DFT results

At the DFT (r2SCAN) level, Cd1 Mg2 O4 Zn1 in P3m1, no. 156 shows an effective mass of electrons of 0.31 m₀. At the mBJ level, Ag2 Al1 Ga1 S1 Se3 in P1, no. 1 shows an effective mass of electrons of 0.22 m₀.